DFT results

[PBEsol+DMFT] anti-CdI2-type dititanium oxide, ε_[11̄00] = +1%, uniaxial: maximum long-time d-shell magnetic moment in the paramagnetic phase = 0.067 μ_B, max. d-shell μ_inst = 1.576 μ_B, m*/m_band = 1.223
[DFT-r2SCAN] HgSbOSe [C2]: lowest q = 0 optical phonon frequency ν_opt (minus sign if imaginary) = 10.35 cm⁻¹, zero-frequency electronic refractive index (directional average) = 2.909
[DFT-r2SCAN] Li₂RhO₂F [P3̄m1, trigonal] (remark: doubtful): hole conductivity effective mass (directional harmonic mean) = 5.261 mₑ
[DFT-HSE06] HgAs2 [Pna21]: computed band-gap energy = 0.92 eV
[DFT-HSE06] Tl₂Ga₂AlSb₅ [R3m, rhombohedral]: density of states N(E) averaged over approximately EF ± 0.2 eV = 0.024 states/eV per atom
[LDA+SOC] Zr₃S₅Te [P3m1, trigonal], uniaxial ε_[112̄0] = +3%, ε⊥ = 0: density of states N(E) averaged over approximately EF ± 0.2 eV = 0.210 states/eV per atom
[DFT-PBEsol] MgHgZn₂Se₄ [I4̄2m, tetragonal] (remark: doubtful): mean electronic dielectric constant ε∞ = 7.654, mean phonon thermal conductivity κph at a temperature of 300 K = 2.823 W m⁻¹ K⁻¹, κL (⊥ c, 300 K) = 2.983 W m⁻¹ K⁻¹, lattice contribution to the c-axis thermal conductivity at room temperature = 2.503 W m⁻¹ K⁻¹, directionally averaged lattice thermal conductivity at room temperature without isotope scattering = 2.865 W m⁻¹ K⁻¹, zero-frequency electronic refractive index (directional average) = 2.767
[DFT-PBEsol] Ga₃PAsSb [P3m1, trigonal]: cell volume per atom = 23.7 Å^3/atom